First-principles data

Crystal	Case	Method	Remark	log10 of an upper bound on the high-pressure rate constant in s⁻¹ at 200 °C	log10 of an upper bound on the high-pressure rate constant in s⁻¹ at 300 °C	log10 of an upper bound on the high-pressure rate constant in s⁻¹ at 400 °C
gas-phase reaction ReCp(CO)2(CNMe) → ReCp(CO)(CNMe) + CO	CNMe: methyl isocyanide	a collision-limit estimate on ωB97M(2)//PBE0-D3(BJ)	not checked against measurements; a ground state's spin is unsure	-14.7	-9.0	-5.0